Computed values

## weberite-type Na2NiInF7 (No. 62)
r2SCAN+U results
abs(C_Q) for In: 132 MHz
maximum indium nuclear quadrupole resonance (NQR) frequency: 20.3 MHz

## orthorhombic SrBr2·H2O (No. 62)
r2SCAN results
abs(C_Q) for O: 8.57 MHz
maximum oxygen nuclear quadrupole resonance (NQR) frequency: 2.34 MHz

## tetragonal Pd2CuZn3 (No. 123)
r2SCAN results
abs(C_Q) for Cu: 1.70 MHz
maximum copper nuclear quadrupole resonance (NQR) frequency: 0.851 MHz

## rhombohedral MnCr2GeTe6 (No. 146)
r2SCAN+rVV10 results
abs(C_Q) for Ge: 7.24 MHz
maximum germanium nuclear quadrupole resonance (NQR) frequency: 1.21 MHz

## tetragonal Ca2Pt5InAl2 (No. 127)
r2SCAN results
abs(C_Q) for In: 44.1 MHz
maximum indium nuclear quadrupole resonance (NQR) frequency: 7.35 MHz
V_zz(Al): -1.98 ×10²¹ V/m²
Al-site field-gradient asymmetry parameter: 0.05
abs(C_Q) for Al: 7.01 MHz
maximum aluminum nuclear quadrupole resonance (NQR) frequency: 2.10 MHz

## triclinic KGaSi3O8 (No. 2)
r2SCAN results
abs(C_Q) for Ga: 11.5 MHz
maximum gallium nuclear quadrupole resonance (NQR) frequency: 5.97 MHz

## tetragonal VCoPt6 (No. 123)
r2SCAN results
abs(C_Q) for Co: 46.2 MHz
maximum cobalt nuclear quadrupole resonance (NQR) frequency: 9.90 MHz

## La2NiPdP2 (P-6m2)
r2SCAN results
abs(C_Q) for Ni: 30.2 MHz
maximum nickel nuclear quadrupole resonance (NQR) frequency: 15.1 MHz